Computed values

compound & space group & system & functional & remark & result \\
\hline
hydroxylated m-HfO$_{2}$($\bar{1}$11) surface (OH coverage: 2.3 nm⁻² terminal, 2.3 nm⁻² bridging) & - & band of the skeletal bend at Mo bonded to four F and three O (mixed with the Mo-F stretch of F bonded to Hf and Mo; skeletal bend at Hf bonded to two F and six O; one mode per cell) at the reacting site after the step O-MoF5* + H2O → O-MoF4(OH)* + HF (earlier: MoF6 binds at O-H and loses F as HF), supercell cross-section 1.3 nm² & GGA-PBEsol & not checked against measurements; other bonds also changed, which the equation doesn't show; the product may have lower forms; less sure, as it couples to atoms that were held & out-of-plane IR intensity per cell 0.4 km/mol \\
SiH$_{2}$I$_{2}$ adsorbed on the mixed cobalt/silicon-terminated (100) face of CoSi already covered with 4.3 PF$_{3}$ species per square nanometer & - & cell cross-section 1.17 nm^2 & optB88-vdW//rev-vdW-DF2 & the same calculation in rev-vdW-DF2 missed its lab check on clean surfaces; an adsorbate has partly split; an adsorbed state may be short-lived; it may split as it lands; it binds differently on the clean surface & ΔE$_{ads}$ relative to the clean surface (positive = weaker adsorption) 1.33 eV \\
RuCl₄* → RuCl₃* + Cl* on a RuSi(110) slab (CsCl type, Ru/Si-terminated) with a preadsorbed Cl coverage of 6.2 nm⁻² & - & surface cell area 0.97 nm² & rev-vdW-DF2 & this method missed its lab check on clean surfaces' barriers; the saddle has no imaginary mode on a rigid slab; the surface itself rearranges; the layer rearranges into a higher form than its reference, and a lower one may exist; the search may have missed a lower arrangement of the layer; any barrier to entering the layer is left out & E$_{TS}$ − E(gas-phase reactant) -2.03 eV \\
monoclinic ZrO2 & P21/c & H on O's site, threefold O site, charge -1, no free-carrier scattering, 1e20 defects/cm³, averaged over directions & HSE06 (partly with r²SCAN force constants) + T-matrix and Boltzmann transport & the same calculation in r2SCAN missed its lab check on dopants that give free carriers; the change in the bonds probably reaches beyond the atoms calculated; the host's anharmonic force constants fit less well than usual & lattice thermal conductivity κ$_{L}$ at 300 K in the mass-only approximation for defect scattering 10.6 W/m·K \\
rutile SnO2 & P42/mnm & Sc on Sn's site, charge +1, spin 1, about C2v symmetry, nucleus: O with 2 Sn at 2.18 Å and 1 Sc at 2.27 Å, with the most spin, mean of 2 alike & HSE & - & isotropic part of the ¹⁷O hyperfine tensor -25.6 MHz; anisotropic ¹⁷O hyperfine coupling constant b (A∥ = a + 2b) -65.4 MHz; ¹⁷O nuclear quadrupole coupling e²Qq/h -13.8 MHz; η$_{Q}$ 0.32; net unpaired spin inside the atomic Voronoi polyhedron 0.896 electrons; N$_{s}$↑ − N$_{s}$↓ in the atom's PAW sphere 0.013 electrons \\
the aqueous cleavage of the Si-P bond of SiH2(OH)-PH2 (a cluster model of phosphorus-doped silicon) by NH2O⁻ & - & 3 further explicit waters, etchant at 1 mol/L, associative path & ωB97M-V/SMD//B3LYP-D4 & this method missed its lab check & ΔG$_{RC}$ relative to isolated reactants (T = 25 °C) -19.4 kJ mol⁻¹; Gibbs free energy change at 25 °C from the separated reactants to transition state 1 (Si-O bond-forming step) 14.3 kJ mol⁻¹; free energy of intermediate 1 (adduct) at 25 °C with respect to the separated reactants -14.6 kJ mol⁻¹; G$_{rel}$(TS2) at 25 °C (Si–P bond rupture, isolated reactants = 0) -3.5 kJ mol⁻¹; Gibbs free energy of the second intermediate (bond cleaved, new group on the central atom) relative to the separated reactants at 25 °C -21.7 kJ mol⁻¹; ΔG‡ for H transfer via TS3 measured from the separated reactants at 25 °C -18.7 kJ mol⁻¹ \\
β-Si$_{3}$N$_{4}$(0001) slab terminated by 6.0 NH$_{2}$ and 6.0 NH per square nanometer of surface & - & N atom (in C8H20N3W; bonded to 2 H and W) of the adsorbed product of the step N-W(NtBu)2(NMe2)* + NH3 → N-W(NtBu)2(NH2)* + HNMe2 (earlier: W(NtBu)2(NMe2)2 binds at N-H and loses NMe2 as HNMe2), surface coverage 0.67 nm⁻² & r²SCAN+rVV10 & the product may have lower forms & length of the N–H bond 1.01 angstrom; length of the N–W bond 1.96 angstrom; height h above the top non-H atom of the adsorbate-free slab 2.4 angstrom \\
a-HfAl$_{2}$O$_{5}$ & - & one H2 molecule, static, min.-energy site, 1 cell, d(center–nearest atom) = 1.88 Å in pristine glass, min. contact d(H···O) = 2.10 Å & r²SCAN+rVV10 & a learned potential made the glass; for the intact gas, which may also react with the glass & maximum guest harmonic frequency in the frozen-host approximation 4250 cm-1; 2nd highest harmonic frequency from the guest-only partial Hessian 910 cm-1; harmonic vibrational frequency of the guest's 3rd highest mode with the glass atoms frozen 770 cm-1; 4th largest harmonic wavenumber of the guest species with the host immobilized 570 cm-1; 5th largest harmonic wavenumber of the guest species with the host immobilized 440 cm-1; 6th largest harmonic wavenumber of the guest species with the host immobilized 360 cm-1 \\
P at an Ta site in a-Cu$_{50}$Ta$_{50}$ & - & arithmetic mean over sites & r²SCAN & not checked against measurements; a learned potential made the glass; only 1 site gave a value; sites were chosen for an easy hop of the host's atom & migration barrier into a neighboring Ta vacancy 1.16 eV \\
amorphous SiO$_{2}$ with a surface OH density of 4.1 nm⁻² & - & surface O atom (bonded to Si, and to Ge of the adsorbate; 0.3 Å below the adsorbate-free surface's top heavy atom; one of 2 alike) beside the adsorbed product of the step O-H* + O-GeH3* → (O)2GeH2* + H2 (earlier: Ge2H6 binds at O-H and loses GeH3 as GeH4; GeH3 = germyl), surface coverage 0.69 nm⁻² & PBEsol ΔSCF on r²SCAN+rVV10 geometries & its lab check passed, but had no case like this; one small patch, and a learned potential made the glass; the surface is metastable, as it has a lower form; the product may have lower forms & O 1s core-level binding energy (CLBE, from the surface's pre-adsorption vacuum level, aligned to one measured peak) 537.82 eV; O 1s BE shift from the substrate signal -0.34 eV \\
an adatom of Pt on free-standing monolayer PdSe2 (pentagonal) & - & - & r²SCAN+rVV10 & such values missed their lab check & trap level E$_{t}$ − E$_{v}$ (−2/−1) 2.35 eV; trap depth E$_{c}$ − E$_{t}$ (−2/−1) -0.74 eV; Fermi-level position of the -1/-2 charge-state transition, with the vacuum level as zero -3.26 eV \\
gaseous Si(nPr)Cl & - & name: chloro(propyl)silicon & binary-encounter-Bethe (BEB) theory on G0W0 levels//ωB97X-D3(BJ) & not checked against measurements & electron energy E$_{max}$ at peak ionization cross section 66 eV \\
H-occupied O vacancy in amorphous In-Nb oxide with In:Nb = 5:1 & - & averaged across sites & r²SCAN + transition-state theory & a learned potential made the glass; not checked against measurements & order of magnitude (log10) of the per-second rate of the lowest-barrier hop from H on metal to hydroxyl at 100 °C, charge +1 -2.7; order of magnitude (log10) of the per-second rate of the lowest-barrier hop from H on metal to hydroxyl at 250 °C, charge +1 1.9; order of magnitude (log10) of the per-second rate of the lowest-barrier hop from H on metal to hydroxyl at 400 °C, charge +1 4.5 \\
aqueous cleavage of the Si-O bond of Si-OH at a corner of the cube Si8O12, whose other corners bear H (a cluster model of SiO2) by acid hydrolysis with H3O⁺ & - & with 3 extra explicit water molecules and 1 M etchant, via an associative route & r²SCAN-D4/SMD//B3LYP-D4 & this method missed its lab check; probably too high, as the hydronium must stay beside the bond & ΔG‡(25 °C, largest rise from reactants or any earlier minimum) 89.3 kJ mol⁻¹; lg(k/s⁻¹) per bond from Eyring theory at 25 °C and c(etchant) = 1 mol/L -2.9 \\
the second transition state in the aqueous cleavage of the Si-O bond of Si(OSiH3)2F-OSiH3 (a cluster model of SiO2) by water (helped by acetic acid) & - & 3 further explicit waters, etchant at 1 mol/L, associative path; at this point: Si-O breaks and 2 H transfers & ωB97M-V/SMD//B3LYP-D4 & - & Wiberg bond order between the central Si and the leaving O 0.49; intrinsic atomic orbital partial charge on the central silicon atom 1.91 e; leaving-oxygen IAO charge -0.97 e \\
α-Al$_{2}$O$_{3}$ & - & Cu$_\text{i}$-La$_\text{Al}$, charge +3, spin 1, about C1 symmetry, nucleus: O with 1 Cu at 1.92 Å and 4 Al at 1.93 to 2.14 Å, 1.92 Å from the atom with the most spin & DD-PBE0 on HSE06 geometries & the sign means little, as η is near 1 & ¹⁷O nuclear quadrupole coupling e²Qq/h -3.34 MHz \\
Cd-doped 3C-SiC (F-43m) with 3.12% of the Si sites substituted (1.5×10²¹ cm⁻³) & - & periodic dopants in the neutral charge state, lattice vectors of the r2SCAN-relaxed undoped host, spin-orbit effects omitted & LAK on r²SCAN geometries & not checked against measurements; the valence band edge is ill-defined & computed mean energy of the in-gap dopant band (majority spin, VBM = 0) 0.21 eV; computed minimum energy E$_{min}$ of the impurity-derived majority-spin gap states (vs. VBM) 0.11 eV; computed upper edge of the majority-spin impurity band in the gap, measured from the valence band maximum 0.32 eV; electron occupancy of the in-gap impurity band in the majority-spin channel 100 %; Cd site-projected character of the majority-spin impurity band (IB) within the bandgap 15 %; percentage of the dopant-induced majority-spin band in the gap residing on the atoms next to cadmium 34 % \\
wurtzite AlN & P63mc & O on N's site next to Zr on Al's site, charge -1, spin 1/2, about Cs symmetry, nucleus: Al with 3 N at 1.93 to 1.96 Å, 2.7 Å from the atom with the most spin & DD-PBE0 on HSE06 geometries & the isotropic part lacks core polarization & ²⁷Al isotropic hyperfine coupling constant -77.4 MHz; axial part b of the aluminum-27 hyperfine interaction (A∥ = A$_{iso}$ + 2b) -5.24 MHz \\
N$_{2}$ molecule at an interstitial site in amorphous InGaZnO with an In:Ga:Zn ratio of 1:4:1 & - & mean over sites beside voids & HSE & a learned potential made the glass; not checked against measurements; a lower hop is often missed; one hop doesn't show how mobile it is; the sites that gave a value needn't be typical & lowest single-jump migration energy E$_{m}$ of N$_{2}$ (charge 0) 1.92 eV \\
clean β-Ga$_{2}$O$_{3}$(010) & - & ordered monolayer of the sulfonic acid C8H18O3S (R-SO3H → RSO3* + H*, R = octyl, H* on a surface anion), 4.37 molecules/nm², 3 per cell & rev-vdW-DF2 & - & tail gauche bond count 0 per cell; average number of molecule–surface bonds 1.33 per molecule; mean bond length between adsorbate O and surface Ga 1.97 angstrom \\
[TeO(H$_{2}$PO$_{4}$)$_{2}$(OH)$_{3}$]⁻ in aqueous solution & - & octahedral, singlet, ligand bound by 2 phosphoryl O, protonated at phosphoryl O ×4; ligand, in any protonation state: phosphate & ωB97M-V/SMD//B3LYP-D4 with no outer waters & - & E(HOMO) -10.885 eV; orbital energy of the possibly diffuse LUMO -0.703 eV; ΔE$_{solv}$ (continuum model) -294.9 kJ mol⁻¹; dipole moment relative to the centre of mass 15.25 D \\
Ge(001)-2x1:Cl & - & reaction P(SiH3)3(g) + Cl* → P(SiH3)2* + SiH3Cl(g) (exchange with a surface group; the two bonds swap partners) at a surface Sn atom next to Ge, periodic surface cell, 2.56 nm² & r²SCAN+rVV10 & - & ZPE(TS) − ZPE(adsorbed state) -0.01 eV; ΔE$_{ZPE}$ of the TS with respect to the separated reactants 0.06 eV; zero-point energy correction to the adsorption energy before reaction 0.07 eV; zero-point energy correction to the reaction energy from the separated reactants to the separated products 0.05 eV \\
oxygen-vacancy–nitrogen complex near the interface of an amorphous Al$_{2}$O$_{3}$ film on amorphous InGaZnO$_{4}$ & - & a-Al$_{2}$O$_{3}$ side of interface 1, d = 2.0 Å & HISS & one site in one model; a lower state of another sort isn't counted; a lower structure may be missing; the defect moves or rebonds away from this site; includes a wider rearrangement of the stack; an unsure charge correction; not checked against measurements & reaction energy for defect passivation using N$_{2}$ molecules as source or sink of atoms, Fermi level at the middle of the amorphous InGaZnO$_{4}$ band gap (exothermic negative) 0.18 eV; passivation reaction energy with NH$_{3}$ as source and 3/2 H$_{2}$ as by-product, E$_{F}$ at mid-gap of amorphous InGaZnO$_{4}$ (negative if exothermic) 1.41 eV \\
the reaction CH3OH* → CH3O* + H* on Ir(211) precovered with 1.6 (MeCp) per nm² & - & 1.82 nm² cell & harmonic transition-state theory on r²SCAN+rVV10//rev-vdW-DF2 & the same calculation in rev-vdW-DF2 missed its lab check on clean surfaces' barriers & 200 °C forward rate constant, log10(k/s⁻¹) 9.3; 300 °C forward rate constant, log10(k/s⁻¹) 9.9; 400 °C forward rate constant, log10(k/s⁻¹) 10.4; log10 of the backward rate constant in site⁻¹ s⁻¹ at 300 °C and unit coverages 1.8 \\
a-HfO$_{2}$-coated a-SiO$_{2}$ & - & interstitial H (charge +1; 0.9 Å into the amorphous SiO2 from the interface; nearest its centre are H at 0.0 Å, O at 1.0 Å and O at 1.7 Å) in a stack & PBEsol on HSE06 geometries & atoms' shifts narrowly missed their lab check; one small model of the interface & O 1s ΔBE due to the defect (initial state, single atom, r = 1.0 Å from the defect centre) 2.14 eV; O 1s ΔBE due to the defect (initial state, single atom, r = 1.7 Å from the defect centre) 0.87 eV; Si 2p ΔBE due to the defect (initial state, single atom, r = 2.2 Å from the defect centre) 0.91 eV; Si 2p ΔBE due to the defect (initial state, single atom, r = 2.6 Å from the defect centre) 0.37 eV; O 1s ΔBE due to the defect (initial state, single atom, r = 2.8 Å from the defect centre) 0.26 eV; defect-induced ΔE$_{B}$(O 1s) (initial state, one atom 2.9 Å from the defect center, lower of 2 distinct values there) 0.31 eV \\
O vacancy with 2 F atoms added near the interface between Al$_{2}$O$_{3}$ and Ge(001) & - & depth 0.4 Å into a-Al$_{2}$O$_{3}$ above interface 1, the upper Ge(001) face & r²SCAN & one site in one model; not checked against measurements & binding energy of 2 F relative to free atoms (positive = bound), in charge state 0 before and after 9.18 eV; E$_{bind}$ (positive = bound) referenced to 2 F atoms in vacuum, E$_{F}$ = E$_{V}$ of Ge 9.18 eV; energy released on binding 2 free F atoms, E$_{F}$ at mid-gap of Ge 9.18 eV; E$_{b}$ relative to 2 isolated F atoms (E$_{b}$ > 0 if bound), E$_{F}$ at the conduction band minimum of Ge 9.18 eV \\
O vacancy in amorphous In–Ga–O with a cation ratio In:Ga of 3:1 & - & simulation cell of 180 atoms, sample ID 4 & HISS + transition-state theory with r²SCAN prefactors & a learned potential made the glass; not checked against measurements; corrected for the glass's own relaxation; a lower path may be missing & log₁₀ D$_{q}$ (cm² s⁻¹), q = +2, at 100 °C -19.5 \\
ZrF$_{4}$ (bulk) & C2/c & etch reaction ZrF4(s) + 2 CF3COOH(g) → ZrF2(CF3COO)2(g) + 2 HF(g) & ωB97M-V//r²SCAN+rVV10 & only r2SCAN+rVV10 has a lab check's verdict & ΔE$_{overall}$ per atom removed 3.03 eV \\
a-SiO$_{2}$-coated a-InGaZnO$_{4}$ & - & O atom (bonded to 1 H at 0.96 Å and 2 In at 2.10 to 2.19 Å; bonded to the added H; 4.0 Å into the amorphous InGaZnO4 from the interface) at an O vacancy with added 2 H (charge +4; 6.0 Å into the amorphous InGaZnO4 from the interface) in a stack & r²SCAN ΔSCF on HSE06 geometries & atoms' shifts narrowly missed their lab check; one small model of the interface; includes a wider rearrangement of the stack; an unsure alignment; the passivant doesn't stay bonded at the defect & E$_{B}$ − ⟨E$_{B}$⟩ for O 1s (average taken inside the amorphous InGaZnO$_{4}$ without the defect) 2.03 eV \\
a-Ga-Zn-O (cation ratio Ga:Zn = 5:1) & - & O atom (bonded to 2 Ga and 1 Zn; 3.60 Å from the defect) at an O vacancy (charge +2; the missing O was bonded to 3 Ga; nearest metals Ga at 1.9 Å, Ga at 2.8 Å, Ga at 2.9 Å, Ga at 3.1 Å and Ga at 3.6 Å) & r²SCAN & such values missed their lab check; a learned potential made the glass; includes a lasting rearrangement of the glass & ¹⁷O NMR quadrupolar coupling parameter C_Q 4.96 MHz; asymmetry parameter η of the electric field gradient tensor 0.58 \\
the second transition state in the aqueous cleavage of the Ge-O bond of Ge(GeH3)3-OH (a cluster model of germanium) by F⁻ & - & 3 further explicit waters, etchant at 1 mol/L, associative path; at this point: Ge-O breaks and H transfer & B3LYP-D4/C-PCM & - & absolute value of the imaginary frequency 616 cm-1 \\
H interstitial near the interface of SiO$_{2}$ on Si(001) at −1.5% biaxial strain & - & z = 1.4 Å into a-SiO$_{2}$ (z = 0 at interface 1), nearest bonded atoms 1 Si at q = +1 and 1 O at q = -1 & HSE & one site in one model; one charge is only metastable; its rebonding leaves an atom further out short of a bond; the H stays a proton, with its electrons on the stack's own atoms; this method missed its lab check & total mass-weighted displacement, 0/-1 4.4 amu^½ Å \\